First-principles data

Ba<sub>2</sub>ZrGeO<sub>6</sub> [Amm2, orthorhombic], constrained to the Pb<sub>2</sub>ZrGeO<sub>6</sub> lattice | DFT-PBEsol | nearest-neighbor distance averaged over all atoms: 2.065 Å | average distance from the Ba site to its 5 nearest neighbors: 2.788 Å
CrZn<sub>3</sub>As<sub>2</sub>Cl<sub>2</sub> [Cmm2, orthorhombic], +4.5% shear, axes [010] and [001] | DFT-PBEsol | nearest-neighbor distance averaged over all atoms: 2.427 Å | shortest Cr nearest-neighbour distance: 2.438 Å | maximum distance from Cr to its first-shell neighbors: 2.822 Å
CrMnO<sub>4</sub> [Cmmm, orthorhombic], uniaxial ε_[100] = -2.25%, ε<sub>⊥</sub> = 0 | DFT-PBEsol | nearest-neighbor distance averaged over all atoms: 1.856 Å | shortest O nearest-neighbour distance: 1.843 Å | maximum distance from O to its first-shell neighbors: 1.890 Å
Ti<sub>2</sub>Sn<sub>2</sub>S<sub>7</sub>Se [P3m1, trigonal], uniaxial [1-100] strain of +0.8% | PBE+D3(BJ) (remark: doubtful: the cells may differ in a second way, such as a distortion that only some of them made, so their differences needn't come from the stated change) | nearest-neighbor distance averaged over all atoms: 2.504 Å | shortest Ti nearest-neighbour distance: 2.410 Å | maximum distance from Ti to its first-shell neighbors: 2.601 Å
La<sub>2</sub>Al<sub>3</sub>In [Pmm2, orthorhombic], (001) biaxial strain, ε<sub>∥</sub> = +2%, ε<sub>⊥</sub> = 0 | DFT-PBEsol | nearest-neighbor distance averaged over all atoms: 2.896 Å | shortest In nearest-neighbour distance: 2.767 Å | maximum distance from In to its first-shell neighbors: 2.781 Å
Sr<sub>3</sub>ZrTi<sub>2</sub>O<sub>9</sub> [Cmmm, orthorhombic], (001) biaxial strain, ε<sub>∥</sub> = -2.25%, ε<sub>⊥</sub> = 0 | DFT (r2SCAN) | nearest-neighbor distance averaged over all atoms: 2.082 Å | shortest Ti nearest-neighbour distance: 1.893 Å | maximum distance from Ti to its first-shell neighbors: 2.008 Å
V3ReS6Se2 [P3m1], on the lattice of Mo3ReS6Se2 | PBE+D3(BJ) | nearest-neighbor distance averaged over all atoms: 2.381 Å | average distance from the V site to its 6 nearest neighbors: 2.371 Å
BaNCTeCl [P21/m], +2.4% biaxial strain in the (100) plane, other dimensions held | DFT-PBE | nearest-neighbor distance averaged over all atoms: 2.100 Å | shortest C nearest-neighbour distance: 1.184 Å | maximum distance from C to its first-shell neighbors: 1.184 Å
Cd2HgZn2S5 [Cm], +1% uniaxial strain along [010], other dimensions held | DFT-PBE | nearest-neighbor distance averaged over all atoms: 2.449 Å | shortest Zn nearest-neighbour distance: 2.358 Å | maximum distance from Zn to its first-shell neighbors: 2.413 Å
ZrSeS, 2D sheet | DFT-PBE | nearest-neighbor distance averaged over all atoms: 2.614 Å | thickness between the outermost atoms: 3.233 Å | unit cell dimension a: 6.476 Å | b-axis length: 11.22 Å | average distance from the Zr site to its 6 nearest neighbors: 2.640 Å
PtHgSe<sub>2</sub> [C2/m, monoclinic] | DFT-PBE | nearest-neighbor distance averaged over all atoms: 2.490 Å | b-axis length: 3.700 Å | lattice parameter c: 6.424 Å | conventional unit cell angle β: 105.1 degrees | average distance from the Hg site to its 2 nearest neighbors: 2.547 Å
GeSi<sub>3</sub>O<sub>8</sub> [Immm, orthorhombic], uniaxial ε_[010] = -4.5%, ε<sub>⊥</sub> = 0 | DFT-PBEsol | nearest-neighbor distance averaged over all atoms: 1.751 Å | shortest Si nearest-neighbour distance: 1.718 Å | maximum distance from Si to its first-shell neighbors: 1.857 Å
NiAsS<sub>3</sub>, 2D sheet, constrained to the NiPS<sub>3</sub> lattice | DFT-PBE | nearest-neighbor distance averaged over all atoms: 2.286 Å | thickness between the outermost atoms: 2.928 Å | average distance from the As site to its 4 nearest neighbors: 2.335 Å
InAlNSb [Pm, monoclinic], (001) biaxial strain, ε<sub>∥</sub> = +1.6%, ε<sub>⊥</sub> = 0 | PBE+D3(BJ) | nearest-neighbor distance averaged over all atoms: 2.211 Å | shortest N nearest-neighbour distance: 1.886 Å | maximum distance from N to its first-shell neighbors: 1.935 Å
NbMoSe<sub>4</sub> [P-6m2, hexagonal], (0001) biaxial strain, ε<sub>∥</sub> = -3.6%, ε<sub>⊥</sub> = 0 | rev-vdW-DF2 | nearest-neighbor distance averaged over all atoms: 2.549 Å | shortest Se nearest-neighbour distance: 2.528 Å | maximum distance from Se to its first-shell neighbors: 2.570 Å
CuGaTe2, sheet | DFT-PBEsol | nearest-neighbor distance averaged over all atoms: 2.486 Å | thickness between the outermost atoms: 4.242 Å | unit cell dimension a: 4.105 Å | average distance from the Cu site to its 4 nearest neighbors: 2.426 Å
Zn<sub>5</sub>S<sub>3</sub>Se<sub>2</sub> [R3m, rhombohedral], +3% shear, axes [0001] and [1-100] | DFT-PBEsol | nearest-neighbor distance averaged over all atoms: 2.343 Å | shortest Se nearest-neighbour distance: 2.399 Å | maximum distance from Se to its first-shell neighbors: 2.441 Å
GeSe, 2D sheet | DFT-PBEsol | nearest-neighbor distance averaged over all atoms: 2.505 Å | thickness between the outermost atoms: 2.641 Å | unit cell dimension a: 3.943 Å | b-axis length: 4.069 Å | average distance from the Se site to its 3 nearest neighbors: 2.612 Å
TiSSe, sheet | DFT-PBE | nearest-neighbor distance averaged over all atoms: 2.470 Å | thickness between the outermost atoms: 2.967 Å | unit cell dimension a: 3.476 Å | average distance from the Ti site to its 6 nearest neighbors: 2.498 Å
Al<sub>2</sub>S<sub>3</sub> [R-3c, rhombohedral], constrained to the Fe<sub>2</sub>S<sub>3</sub> lattice | DFT-PBEsol | nearest-neighbor distance averaged over all atoms: 2.179 Å | average distance from the Al site to its 6 nearest neighbors: 2.225 Å
In<sub>2</sub>AlAs<sub>3</sub> [P3m1, trigonal], constrained to the In<sub>2</sub>AlP<sub>3</sub> lattice | DFT-PBE | nearest-neighbor distance averaged over all atoms: 2.479 Å | average distance from the As site to its 4 nearest neighbors: 2.515 Å
Sr2NbTiO6 [P4/mmm], +4.5% shear strain between [110] and [001] | DFT (LDA) | nearest-neighbor distance averaged over all atoms: 2.099 Å | shortest O nearest-neighbour distance: 1.947 Å | maximum distance from O to its first-shell neighbors: 1.980 Å
NbMo [P4/mmm], on the lattice of NbRh | DFT-PBEsol | nearest-neighbor distance averaged over all atoms: 2.769 Å | average distance from the Mo site to its 12 nearest neighbors: 2.789 Å
BiBr3, sheet | DFT-PBE | nearest-neighbor distance averaged over all atoms: 2.908 Å | thickness between the outermost atoms: 3.363 Å | unit cell dimension a: 7.398 Å | average distance from the Br site to its 2 nearest neighbors: 2.908 Å